Simulation summary

r2SCAN+rVV10 run on ordered Hg₀.₂₅Cd₀.₅Zn₀.₂₅Se [I-42m, #121], temperature: 400 finished: max. principal κ_L (400 K, BTE, r2SCAN) = 1.00 W/(m·K), κ_L (avg., isotopically pure, 400 K, r2SCAN-BTE) = 0.99 W/(m·K), four-phonon contribution to the total scattering rate of heat-carrying phonons at 400 K (BTE, r2SCAN) = 39.9 %, κ-weighted median phonon MFP (r2SCAN, BTE, 400 K) = 13.5 nm, κ_ph,a (400 K, r2SCAN BTE) = 0.98 W/(m·K), phonon thermal conductivity along b at 400 K from r²SCAN Boltzmann transport calculations = 0.98 W/(m·K)